YLuFe<sub>2</sub>In<sub>4</sub> (space group Amm2, No. 38) by DFT-r2SCAN → density 8.138 g/cm³, mean distance to the nearest neighbour 2.799 Å, lattice constant a 7.483 Å, lattice constant b 4.280 Å, lattice constant c 10.64 Å, mean distance from the Fe site to its 9 nearest neighbours 2.856 Å
CeCoNiAs<sub>2</sub> (space group P4/nmm, No. 129) by DFT-r2SCAN → density 8.485 g/cm³, mean distance to the nearest neighbour 2.498 Å, lattice constant a 4.171 Å, lattice constant c 9.169 Å, mean distance from the Ce site to its 18 nearest neighbours 3.167 Å
C<sub>12</sub>H<sub>12</sub>F<sub>4</sub>CuN<sub>2</sub> (space group P-1, No. 2) by r2SCAN+D3(BJ) → density 1.918 g/cm³, mean distance to the nearest neighbour 1.203 Å, lattice constant a 6.374 Å, lattice constant b 7.087 Å, lattice constant c 7.134 Å, mean distance from the F site to its 3 nearest neighbours 1.934 Å
Cr<sub>3</sub>C<sub>2</sub> (space group P4/mbm, No. 127) by DFT-PBEsol (remark: doubtful: the cell's symmetry or starting geometry may have kept it from a lower structure) → density 7.254 g/cm³, mean distance to the nearest neighbour 1.951 Å, lattice constant a 5.201 Å, lattice constant c 3.047 Å, mean distance from the C site to its first shell of neighbours 1.684 Å [experiment: Cr3C2 (orthorhombic, Pnma): density = 6.7 g/cm³ (X-ray density)]
Ta<sub>3</sub>As<sub>4</sub> (space group I4/mmm, No. 139) by DFT-r2SCAN → density 11.75 g/cm³, mean distance to the nearest neighbour 2.673 Å, lattice constant a 3.394 Å, lattice constant c 20.67 Å, mean distance from the As site to its 14 nearest neighbours 3.016 Å
Ta5Mo3N8 (space group Amm2) by DFT-r2SCAN → density 13.03 g/cm³, mean distance to the nearest neighbour 2.187 Å, lattice constant a 5.571 Å, lattice constant b 5.879 Å, lattice constant c 10.15 Å, mean distance from the Mo site to its 6 nearest neighbours 2.194 Å
Al (space group Pa-3, No. 205) by DFT-PBEsol → density 2.655 g/cm³, mean distance to the nearest neighbour 2.688 Å, lattice constant a 5.130 Å, mean distance from the Al site to its 7 nearest neighbours 2.748 Å [experiment: Al (phase not stated): density = 2.7 g/cm³ (4.2 K, 99.7% purity)]
PdAg2CuSn2 (space group Immm) by DFT-PBEsol → density 9.496 g/cm³, mean distance to the nearest neighbour 2.719 Å, lattice constant a 3.910 Å, lattice constant b 4.254 Å, lattice constant c 13.10 Å, mean distance from the Pd site to its 12 nearest neighbours 2.818 Å
La<sub>8</sub>As<sub>2</sub>Sb<sub>2</sub>SeS<sub>3</sub> (space group C2/m, No. 12) by DFT-r2SCAN → density 5.939 g/cm³, mean distance to the nearest neighbour 3.043 Å, lattice constant a 15.00 Å, lattice constant b 8.742 Å, lattice constant c 8.707 Å, β of the conventional cell 124.6 °
PdSe (space group R-3m, No. 166) by r2SCAN+rVV10 → density 7.967 g/cm³, mean distance to the nearest neighbour 2.444 Å, lattice constant a 3.761 Å, lattice constant c 18.93 Å, mean distance from the Pd site to its 6 nearest neighbours 2.552 Å [experiment: PdSe (P42/m): density = 7.8 g/cm³]
Y<sub>2</sub>Sn<sub>3</sub>Si<sub>2</sub> (space group C2/m, No. 12) by DFT-r2SCAN → density 5.965 g/cm³, mean distance to the nearest neighbour 2.765 Å, lattice constant a 10.94 Å, lattice constant b 4.070 Å, lattice constant c 7.404 Å, β of the conventional cell 94.60 °
Al4Sb3Se (space group Cmmm) by DFT-r2SCAN → density 5.062 g/cm³, mean distance to the nearest neighbour 2.803 Å, lattice constant a 8.126 Å, lattice constant b 11.23 Å, lattice constant c 3.968 Å, mean distance from the Al site to its 6 nearest neighbours 2.829 Å
A15 Mo3Pt (space group Pm-3n), +1% biaxial strain in the (001) plane by DFT-r2SCAN → density 12.74 g/cm³, mean distance to the nearest neighbour 2.568 Å, shortest distance from Mo to its first shell of neighbours 2.479 Å, longest distance from Mo to its first shell of neighbours 3.081 Å, strain normal to the (001) plane -0.655 %
Mo<sub>2</sub>V<sub>2</sub>C<sub>3</sub> (space group R3m, No. 160) by DFT-r2SCAN → density 7.453 g/cm³, mean distance to the nearest neighbour 2.079 Å, lattice constant a 2.967 Å, lattice constant c 28.91 Å, mean distance from the Mo site to its first shell of neighbours 2.148 Å
FeCoNi<sub>6</sub> (space group Pmm2, No. 25) by DFT-PBEsol → density 9.236 g/cm³, mean distance to the nearest neighbour 2.445 Å, lattice constant a 3.993 Å, lattice constant b 4.927 Å, lattice constant c 4.267 Å, mean distance from the Fe site to its 12 nearest neighbours 2.462 Å
C<sub>6</sub>H<sub>7</sub>NS<sub>3</sub> (space group P2<sub>1</sub>/m, No. 11) by HSE06+D3 → density 1.489 g/cm³, mean distance to the nearest neighbour 1.255 Å, lattice constant a 6.451 Å, lattice constant b 6.987 Å, lattice constant c 9.378 Å, β of the conventional cell 92.90 °
MoW<sub>3</sub>SSe<sub>7</sub> (space group Cm, No. 8) by r2SCAN+D3(BJ) → density 8.437 g/cm³, mean distance to the nearest neighbour 2.496 Å, lattice constant a 26.60 Å, lattice constant b 3.283 Å, lattice constant c 5.685 Å, β of the conventional cell 102.3 °
Hf<sub>4</sub>TaSe<sub>8</sub>Te<sub>2</sub> (space group P3m1, No. 156) by r2SCAN+rVV10 → density 7.688 g/cm³, mean distance to the nearest neighbour 2.680 Å, lattice constant a 3.740 Å, lattice constant c 31.77 Å, mean distance from the Ta site to its 6 nearest neighbours 2.645 Å
Ba<sub>2</sub>SrY<sub>3</sub>Ag<sub>3</sub>Al<sub>3</sub> (space group Imm2, No. 44) by DFT-r2SCAN → density 5.066 g/cm³, mean distance to the nearest neighbour 3.234 Å, lattice constant a 5.474 Å, lattice constant b 16.38 Å, lattice constant c 7.559 Å, mean distance from the Al site to its 14 nearest neighbours 3.546 Å
Ti<sub>5</sub>SSe<sub>8</sub>Te (space group P3m1, No. 156) by r2SCAN+D3(BJ) → density 5.178 g/cm³, mean distance to the nearest neighbour 2.542 Å, lattice constant a 3.539 Å, lattice constant c 30.47 Å, mean distance from the Ti site to its 6 nearest neighbours 2.556 Å
Fe<sub>4</sub>MnRuPt<sub>4</sub>Ni<sub>2</sub> (space group P4mm, No. 99) by DFT-PBEsol → density 13.73 g/cm³, mean distance to the nearest neighbour 2.579 Å, lattice constant a 2.666 Å, lattice constant c 21.73 Å, mean distance from the Ru site to its 12 nearest neighbours 2.646 Å
NbTi2SnS8 (space group P3m1) by r2SCAN+rVV10 → density 3.785 g/cm³, mean distance to the nearest neighbour 2.471 Å, lattice constant a 3.472 Å, lattice constant c 23.69 Å, mean distance from the Nb site to its 6 nearest neighbours 2.495 Å
CS<sub>2</sub> (space group P6<sub>3</sub>/mmc, No. 194), under an applied pressure of 1.5 GPa by r2SCAN+D3(BJ) → density 3.170 g/cm³, mean distance to the nearest neighbour 2.126 Å, shortest distance from C to another atom 2.126 Å [experiment: CS2 (phase not stated) at ambient pressure: density = 1.5539 g/cm³ (157.5 K)]
Y<sub>5</sub>OSe<sub>4</sub> (space group I4/m, No. 87) by DFT-r2SCAN → density 5.870 g/cm³, mean distance to the nearest neighbour 2.631 Å, lattice constant a 8.821 Å, lattice constant c 5.646 Å, mean distance from the O site to its 4 nearest neighbours 2.442 Å